Computed values

Al-doped polar orthorhombic Hf$_{0.5}$Zr$_{0.5}$O$_{2}$ (Pca2₁) with Al on 6.25% of cation sites and charge-compensating vacancies on 1.56% of O sites, Hf$_{15}$Zr$_{15}$Al$_{2}$O$_{63}$ SQS (one configuration), (001) film, in-plane strain -1% biaxial, single domain, long axis labelled 1, polarization axis labelled 3 with its sense taken from the fluorite parent / r2SCAN meta-GGA (remark: not checked against measurements) / piezoelectric constant e33 -0.97 C/m² / piezoelectric constant e31 -1.60 C/m² / piezoelectric constant e32 -1.67 C/m² / piezoelectric constant e15 -0.26 C/m² / piezoelectric constant e24 1.01 C/m²
Ca-doped polar orthorhombic ZrO$_{2}$ (Pca2₁) with Ca on 3.12% of cation sites and charge-compensating vacancies on 1.56% of O sites, stress-free, one Zr$_{31}$CaO$_{63}$ SQS, monodomain, 1 = long axis, 3 = polarization direction with fluorite as the nonpolar reference / DFT-LDA (remark: not checked against measurements) / piezoelectric constant e33 -1.62 C/m² / piezoelectric constant e31 -0.83 C/m² / piezoelectric constant e32 -1.69 C/m² / piezoelectric constant e15 -0.12 C/m² / piezoelectric constant e24 0.75 C/m²
Gd-doped wurtzite Al$_{0.67}$Sc$_{0.33}$N with Gd on 2.08% of cation sites, zero external stress, random alloy modelled by one Al$_{31}$Sc$_{16}$GdN$_{48}$ SQS, no domain walls / r2SCAN meta-GGA (remark: not checked against measurements) / piezoelectric constant e33 2.43 C/m² / piezoelectric constant e31 -0.69 C/m² / piezoelectric constant e15 -0.25 C/m² / piezoelectric constant e31,f of a clamped film -2.21 C/m²
wurtzite AlN with Hf on 18.8% of the cation sites and compensating vacancies on 6.25% of the cation sites, stress-free, one quasi-random Al36Hf9N48 cell, single domain / r2SCAN+rVV10 (remark: not checked against measurements) / piezoelectric constant e33 2.90 C/m² / piezoelectric constant e31 -0.49 C/m² / piezoelectric constant e15 -0.30 C/m² / piezoelectric constant e31,f of a clamped film -1.89 C/m²
In-doped wurtzite AlN with In on 16.7% of cation sites, (0001)-oriented film at +1% biaxial strain, single Al$_{40}$In$_{8}$N$_{48}$ special quasirandom structure, monodomain / DFT-LDA (remark: not checked against measurements) / piezoelectric constant e33 1.64 C/m² / piezoelectric constant e31 -0.59 C/m² / piezoelectric constant e15 -0.33 C/m² / piezoelectric constant e31,f of a clamped film -1.12 C/m²
wurtzite ZnO with Li on 4.17% of the cation sites and B on 4.17% of the cation sites, stress-free, one quasi-random Zn44Li2B2O48 cell, single domain / HSE06 hybrid DFT (remark: not checked against measurements) / piezoelectric constant e33 1.11 C/m² / piezoelectric constant e31 -0.54 C/m² / piezoelectric constant e15 -0.42 C/m² / piezoelectric constant e31,f of a clamped film -1.04 C/m²
polar orthorhombic (space group No. 29) HfO$_{2}$ co-substituted with La (3.12% of cation sites) and Sc (3.12% of cation sites) plus compensating O-site vacancies (1.56% of O sites), stress-free, one Hf$_{30}$LaScO$_{63}$ SQS, monodomain, 1 = long axis, 3 = polarization direction with fluorite as the nonpolar reference / r2SCAN meta-GGA (remark: not checked against measurements) / piezoelectric constant e33 -1.31 C/m² / piezoelectric constant e31 -1.73 C/m² / piezoelectric constant e32 -1.58 C/m² / piezoelectric constant e15 -0.30 C/m² / piezoelectric constant e24 0.54 C/m²
Sc-doped wurtzite GaN with Sc on 58.3% of cation sites, zero external stress, random alloy modelled by one Sc$_{28}$Ga$_{20}$N$_{48}$ SQS, no domain walls / r2SCAN meta-GGA (remark: not checked against measurements) / piezoelectric constant e33 3.59 C/m² / piezoelectric constant e31 -0.69 C/m² / piezoelectric constant e15 -0.11 C/m² / piezoelectric constant e31,f of a clamped film -4.87 C/m²
wurtzite ZnO with Sc on 4.17% of the cation sites and compensating vacancies on 2.08% of the cation sites, stress-free, one quasi-random Zn45Sc2O48 cell, single domain / HSE06 hybrid DFT (remark: not checked against measurements; functionals disagree widely) / piezoelectric constant e33 1.54 C/m²
wurtzite AlN with B on 6.25% of the cation sites, stress-free, one quasi-random Al45B3N48 cell, single domain / HSE06 hybrid DFT (remark: not checked against measurements) / piezoelectric constant e33 1.47 C/m² / piezoelectric constant e31 -0.57 C/m² / piezoelectric constant e15 -0.27 C/m² / piezoelectric constant e31,f of a clamped film -0.99 C/m²
wurtzite GaN co-doped with Be (16.7% of cation sites) and Ti (16.7% of cation sites), zero external stress, random alloy modelled by one Ga$_{32}$Be$_{8}$Ti$_{8}$N$_{48}$ SQS, no domain walls / DFT-LDA (remark: not checked against measurements) / piezoelectric constant e33 1.40 C/m² / piezoelectric constant e31 -0.40 C/m² / piezoelectric constant e15 -0.18 C/m² / piezoelectric constant e31,f of a clamped film -0.93 C/m²
wurtzite AlN co-doped with Zn (4.17% of cation sites) and V (2.08% of cation sites), zero external stress, random alloy modelled by one Al$_{45}$Zn$_{2}$VN$_{48}$ SQS, no domain walls / r2SCAN+rVV10 (remark: not checked against measurements) / piezoelectric constant e33 1.50 C/m² / piezoelectric constant e31 -0.58 C/m² / piezoelectric constant e15 -0.29 C/m² / piezoelectric constant e31,f of a clamped film -1.02 C/m²